Computed values

compound	space group	case	method	remark	result
Os2Al3	No. 139	V_Os–V_Al complex	RPBE	the same calculation in r2SCAN missed its lab check on diffusion in compounds; uses lower magnetic states in which it wasn't relaxed	effective E_f of the defect in stoichiometric material at 300 °C 3.01 eV
two-atom system of uncharged Zn and Te in free space	-	in the lowest electronic state located	scalar-relativistic r²SCAN	-	energy of the next electron configuration found above the lowest at 0.4 Å separation 0.88 eV; energy of the next electron configuration found above the lowest at 0.45 Å separation 0.70 eV; energy of the next electron configuration found above the lowest at 0.5 Å separation 0.89 eV; energy of the next electron configuration found above the lowest at 0.6 Å separation 0.02 eV; energy of the next electron configuration found above the lowest at 0.7 Å separation 0.59 eV; energy of the next electron configuration found above the lowest at 2.2 Å separation 0.57 eV
thermally driven ALD of Ru on Ru(0001) with ruthenium 2,4-pentanedionate, Ru(C5H7O2)3, followed by (CH3)2NNH2	-	doses: 10 Pa for 2 s then 100 Pa for 10 s, with 5 s purges, acac: acetylacetonate	a mean-field microkinetic model on RPBE//rev-vdW-DF2 (worse than guessing on published processes)	this model missed its lab check; the model has no sink for the precursor's carbon, so any that stays limits growth; no growth of Ru; that may be false, as this functional puts deposition too far uphill	net number of Ru atoms deposited per unit area per cycle at 300 °C 0.00 atoms/nm²; net number of Ru atoms deposited per unit area per cycle at 400 °C 0.00 atoms/nm²
a free-standing (110) film of 5 cation layers cut from polar orthorhombic (Pca21) HfO2	-	polar axis c, bare	r²SCAN+rVV10	not checked against measurements	distance between cation planes 1 and 2, counting from the side with the higher vacuum potential 1.847 angstrom; distance between cation planes 2 and 3, counting from the side with the higher vacuum potential 1.606 angstrom; distance between cation planes 3 and 4, counting from the side with the higher vacuum potential 2.154 angstrom; distance between cation planes 4 and 5, counting from the side with the higher vacuum potential 1.328 angstrom
the gas-phase reaction InMe2Cl → InMe2 + Cl	-	-	CCSD(T)//PBE0-D3(BJ)	not checked against measurements	BDE at 298 K 417.0 kJ/mol
N in place of one Cu atom 1.0 Å below the Al-terminated θ-CuAl2(001) surface	-	N relaxes off the site	rev-vdW-DF2	this method missed its lab check on pure metals; metastable, as a structure with a displaced host atom lies lower	N-on-Cu defect formation energy E_f (chemical potentials: gas-phase NH3 − 3/2 H2 for N, elemental solid for Cu) 0.23 eV
amorphous InGaZnO4	-	O atom (bonded to 1 Ga and 3 Zn; to 1 In, 1 Ga and 3 Zn without the defect; 3.18 Å from the defect) at an O vacancy (charge 0; the missing O was bonded to 1 Ga and 3 Zn; nearest metals Zn at 1.7 Å, Zn at 1.8 Å, Ga at 1.8 Å, Zn at 2.6 Å and In at 3.4 Å)	r²SCAN	such values missed their lab check; a learned potential made the glass; the sign means little, as η is near 1	¹⁷O quadrupole coupling constant (C_Q) -2.36 MHz; quadrupolar asymmetry parameter η_Q 0.91
the reaction Ru(OH)* → Ru* + OH* on Ru/Si-terminated CsCl-type RuSi(110)	-	-	rev-vdW-DF2	this method missed its lab check; the surface itself rearranges	E_TS − E_IS, with the adsorbed reactant as initial state 0.80 eV
EtCOOH adsorbed on bare cubic TaN(100), distorted	-	coverage 0.65 × 10¹⁴ cm⁻², molecular state	r²SCAN+rVV10	the thin slab distorts; the surface is metastable, as it has a lower form; at best metastable, as a reacted form is lower in r2SCAN+rVV10	closest bonding distance of adsorbate O to surface Ta 2.08 angstrom; closest bonding distance of adsorbate C to surface N 1.48 angstrom; largest Δd(C-O) on adsorption 0.189 angstrom; largest Δd(C-H) on adsorption 0.014 angstrom
gaseous Nb(SH)5	-	name: pentakis(sulfanyl)niobium	ωB97M-V//ωB97X-D3(BJ)	not checked against measurements	ionisation energy (vertical) 9.09 eV; adiabatic ionization energy (AIE) including structural rearrangement of the cation 8.16 eV; vertical electron affinity (VEA) 2.37 eV; AEA 3.17 eV; first VDE of the corresponding monoanion 3.51 eV
a-TiO2 slab with 4.1 surface OH per nm²	-	reaction O-H* + Hf(NMe2)4 → O-Hf(NMe2)3* + HNMe2 (Hf(NMe2)4 = tetrakis(dimethylamido)hafnium) at a full inhibitor layer of butanethiol (bound by BuSH + OH* → C4H9S* + H2O; 2.7 per nm²), A = 1.46 nm² per cell	rev-vdW-DF2//r²SCAN+rVV10	not checked against measurements; a surface atom is drawn up, over an unknown barrier; one patch of a glass that a learned potential made	ΔE, separated reactants → adsorbed products -1.69 eV; reaction energy including product desorption, relative to the separated reactants -0.91 eV
surface step WOCl4* + SiI3* → WOCl3* + SiClI3* on the silicon-terminated (112) face of tetragonal WSi2	-	-	r²SCAN+rVV10//rev-vdW-DF2	the same calculation in rev-vdW-DF2 missed its lab check; close to its periodic image, so may depend on the cell's size; the barrier may be far too high, as the path may not begin at the reactant's lowest pose; only an estimate, as no saddle converged; further bonds break past the saddle	activation energy relative to the separately adsorbed reactants 0.98 eV
gas-phase reaction SnCl4 + NH3 → SnCl3(NH2) + HCl	-	-	ωB97M(2)//PBE0-D3(BJ)	not checked against measurements	heat of reaction at 298 K (ΔH, negative if exothermic) 65.3 kJ/mol
CoCp2 adsorbed on Co(0001)	-	-	optB88-vdW//rev-vdW-DF2	the same calculation in rev-vdW-DF2 missed its lab check	adsorption energy E_ads (negative = bound) -1.44 eV; E_f [reference phases: Co(s), CH4(g), H2(g)] 10.92 eV
F-terminated β-Ga2O3(010) (11.6 F/nm²)	-	reaction Ga* + F* + HCl(g) → GaCl* + HF(g) at a top Ga atom (originally bonded to 3 F and 2 O), surface area of 1.37 nm² per cell	r²SCAN+rVV10	not checked against measurements; the surface is metastable, as it has a lower form	reaction energy of the ligand's uptake -0.38 eV
CH3CH(a) → CH3C(a) + H(a) on RhAl(110)-Al/Rh	-	-	harmonic transition-state theory on optB88-vdW//rev-vdW-DF2	the same calculation in rev-vdW-DF2 missed its lab check on barriers	lg(k_fwd/s⁻¹) at 200 °C 8.3; lg(k_fwd/s⁻¹) at 300 °C 9.1; lg(k_fwd/s⁻¹) at 400 °C 9.8; lg(k_rev/s⁻¹) at 300 °C, site-normalised, unit coverages 6.3
interstitial hydrogen in amorphous indium gallium zinc oxide (In:Ga:Zn = 1:4:1)	-	mean of the values at the individual sites	HISS	a learned potential made the glass; not checked against measurements	lowest single-step proton hopping barrier between O atoms, charge state +1 0.76 eV
In-Ga-Zn oxide (amorphous, 3:1:2 metal atomic ratio)	-	O atom (bonded to 1 In, 1 Ga and 2 Zn at 1.89 to 2.14 Å), defect-free quenched configuration #5	r²SCAN	such values missed their lab check; a learned potential made the glass	¹⁷O quadrupole coupling constant (C_Q) 2.71 MHz; quadrupolar asymmetry parameter η_Q 0.63
In-Ga-Zn oxide (amorphous, 3:2:1 metal atomic ratio)	-	In atom (bonded to 5 O at 2.06 to 2.20 Å), defect-free quenched configuration #1	r²SCAN with semicore states	such values missed their lab check, which had only other elements; a learned potential made the glass; the sign means little, as η is near 1	¹¹⁵In quadrupolar coupling constant C_Q 124 MHz
Al atom inserted into amorphous Hf41Si11N48	-	seeded in the largest open-volume sites and relaxed, site-averaged	r²SCAN	a learned potential made the glass	Bader charge of Al at the transition state of the easiest hop 1.73 e; V_Bader(Al) at the lowest-barrier saddle point 9.2 Å3; atomic magnetic moment of Al at the saddle of the minimum-barrier hop 0.0 μB; minimum Al–neighbour separation at the saddle point of the most facile hop 1.85 angstrom
Pd2Al3	No. 164	off-center Cl on the Pd site	LAK + defect scattering theory	not checked against measurements	direction-averaged residual resistivity per atomic percent in the dilute limit 25.9 μΩ cm per at.%
a-SiO2 with F at an areal density of 4.1 × 10¹⁴ cm⁻²	-	etch step (*O)SiF3 + HF(g) → *OH + SiF4(g) (HF breaking the last Si-O back bond; once the site has reacted with 1 HF), scission of the 1.61 Å bond at the Si with starting bonds Si-F 1.56, 1.57, 1.57 Å and Si-O 1.61 Å, in-plane cell area 1.45 nm²	RPBE//r²SCAN+rVV10	not checked against measurements; one patch of a glass that a learned potential made; one site of one small amorphous model; the surface is metastable, as it has a lower form	pre-reaction adsorption energy (negative = favorable) -0.03 eV; energy of reaction for infinitely separated reactants and products -0.63 eV; reaction energy from separated reactants to adsorbed products -0.21 eV; desorption energy of the gas-phase product -0.41 eV
the C11b MoSi2(110) / 7.1 C atoms per nm² / C11b MoSi2(110) junction	-	listed from the bottom up, close-packed rows parallel	r²SCAN	an idealized interface; a lower structure may exist	average Bader charge of C atoms in the interlayer -1.11 e; shortest C–Si interatomic distance 1.89 angstrom; shortest C–Mo interatomic distance 2.16 angstrom
interstitial H in a stack of amorphous HfO2 between TaN(001) electrodes	-	2.1 Å from the electrode's outer plane at interface 1, 8.0×10¹³ per cm²	HSE	one site in one model	Bader electron transfer from the defect to the electrode -0.19; net Bader charge of the H atom -0.58 e
beta-ZrF4 (100)	-	top Zr atom (originally bonded to 6 F) carrying 2 CO, surface area of 1.54 nm² per cell	r²SCAN+rVV10	-	Bader charge on Zr 2.87 e; sum of the Bader charges of the ligands 0.11 e; distance the Zr atom is displaced outwards 0.06 angstrom; d_min(Zr–surface) 2.06 angstrom; number of bonds still linking the Zr atom to the surface 5
O-site N dopant in amorphous InGaZnO (In/Ga/Zn = 3/1/1)	-	defect charge 0, one N–Zn bond (1.90 Å) and two N–In bonds (2.09, 2.09 Å)	r²SCAN	a learned potential made the glass	QTAIM charge of that N atom -1.12 e
indium zinc oxide (amorphous, 1 In per 2 Zn)	-	O atom (bonded to 2 In and 2 Zn; 2.68 Å from the defect) at interstitial H (charge -1; as H on metal; nearest metals Zn at 1.6 Å, Zn at 1.8 Å, Zn at 2.3 Å, Zn at 3.1 Å and In at 3.3 Å)	r²SCAN	not checked against measurements; a learned potential made the glass; usually not the lowest form at this charge; includes a lasting rearrangement of the glass; without the cell's charged background, about 0.2 eV higher per unit of positive charge; with the core hole its sign may differ	ΔE_B(O 1s, initial state) with respect to the pristine-film O average -0.04 eV; initial-state contribution to the O 1s binding energy shift, referenced to the same atom with no defect present 0.06 eV
gaseous VOCl2⁺	-	singlet, cation of: dichlorooxovanadium	ωB97X-D3(BJ)	-	mode 1 harmonic frequency (6 modes sorted low to high) 130 cm^-1; mode 2 harmonic frequency (6 modes sorted low to high) 221 cm^-1; mode 3 harmonic frequency (6 modes sorted low to high) 284 cm^-1; mode 4 harmonic frequency (6 modes sorted low to high) 522 cm^-1; mode 5 harmonic frequency (6 modes sorted low to high) 603 cm^-1; mode 6 harmonic frequency (6 modes sorted low to high) 1226 cm^-1
the reaction CH3CH2CH2C* → CH3CH2CHC* + H* on Si-terminated NbSi2(10-12)	-	-	r²SCAN+rVV10//rev-vdW-DF2	not checked against measurements	surface reaction energy ΔE, each adsorbate in its own cell -0.06 eV
pristine RuAl(110)	-	Cl atom (in Cl3MoO; bonded to Mo, and to Al and Ru of the surface) of reacted MoOCl4 (split into Cl3MoO (on Al and Ru) and Cl (on Al and Ru)), surface concentration Γ = 1.00 nm⁻²	r²SCAN+rVV10	other products may be lower	d(Cl–Mo) 2.79 angstrom; Cl(adsorbate)-Al(surface) bond distance 2.38 angstrom; Cl(adsorbate)-Ru(surface) bond distance 2.57 angstrom; height along the surface normal, measured from the adsorbate-free slab's topmost heavy atom 2.1 angstrom
a 4-atom Ti cluster on Cu(100)	-	lowest flat-lying form	r²SCAN+rVV10	its magnetic state differs between methods	shortest intracluster Ti–Ti distance 2.57 angstrom; minimum distance to surface Cu atoms 2.54 angstrom; Σq_Bader over the cluster atoms 2.61 e; total Hirshfeld spin moment of the cluster 6.4 μB; adhesion energy relative to the free cluster frozen in its supported geometry (positive = bound) 10.70 eV
gaseous SnMe2(CF3)	-	name: dimethyl(trifluoromethyl)tin	B2GP-PLYP-D3(BJ)//ωB97X-D3(BJ)	not checked against measurements	ionisation energy (vertical) 8.10 eV; adiabatic ionisation potential (AIP) 7.13 eV; vertical electron affinity (VEA) 1.64 eV; AEA 2.35 eV; first VDE of the corresponding monoanion 2.81 eV